Simulation summary

CaTl2In (space group P4/mmm) / DFT (PBEsol) / net spin moment: 0.00 μB per atom
Al₃Ge₅Si₂As₂ (space group Pmm2, #25) / r2SCAN meta-GGA / net spin moment: 0.00 μB per atom
MoO₃·H₂O (space group Cmcm, #63) / r²SCAN+rVV10 / net spin moment: 0.00 μB per atom
Mg₃IrH₄ (space group C2/m, #12) / r2SCAN meta-GGA / net spin moment: 0.00 μB per atom
Sc₂TaMoC₄ (space group R3̄m, #166) / r2SCAN meta-GGA / net spin moment: 0.00 μB per atom
Zr5Ru (space group P4/mmm) / r²SCAN+rVV10 / net spin moment: 0.00 μB per atom
Y₃Co₄Ga₇ (space group Immm, #71) / r2SCAN meta-GGA / net spin moment: 0.00 μB per atom
MgPtGe (space group F-43m) / DFT (PBEsol) / net spin moment: 0.00 μB per atom
Ta6AuAl (space group Pm-3) / r2SCAN meta-GGA / net spin moment: 0.00 μB per atom
ZrCuSiAs (space group P4/nmm, #129) / r²SCAN+rVV10 / net spin moment: 0.00 μB per atom
orthorhombic lanthanum gallium oxide (space group Pnma, #62) / HSE06 hybrid DFT / net spin moment: 0.00 μB per atom
Sr₃Hg₃Pb₂Bi (space group P3m1, #156) / r2SCAN meta-GGA / net spin moment: 0.06 μB per atom
Ra₄BiS₅ (space group I4/m, #87) / r2SCAN meta-GGA / net spin moment: 0.00 μB per atom
B1 strontium monoxide / r²SCAN+rVV10 / net spin moment: 0.00 μB per atom
Ba(SH)(SeH) (space group P1̄, #2) / r²SCAN+rVV10 / net spin moment: 0.00 μB per atom
diantimony trioxide (Sb₂O₃) (space group Pnma, #62) / r²SCAN+rVV10 / net spin moment: 0.00 μB per atom
InBN (space group Pca2₁, #29) / r²SCAN+rVV10 / net spin moment: 0.00 μB per atom
Bi₂CdS₄ (space group Fd3̄m, #227) / DFT (PBEsol) / net spin moment: 0.00 μB per atom
Cs₂SiTe₃ (space group C2/m, #12) / r2SCAN meta-GGA / net spin moment: 0.00 μB per atom
LiMoB4 (space group P6/mmm) / r2SCAN meta-GGA / net spin moment: 0.00 μB per atom
LaCuS2 (space group P21/c) / r2SCAN meta-GGA / net spin moment: 0.00 μB per atom
CsTlBr₂F₂ (space group P4/mmm, #123) / r2SCAN meta-GGA / net spin moment: 0.00 μB per atom
Na₅Ir₂(HF₂)F₁₀ (space group C2, #5) / DFT (PBEsol) / net spin moment: 0.00 μB per atom
LiCa4N2F3 (space group C2/m) / r2SCAN meta-GGA / net spin moment: 0.00 μB per atom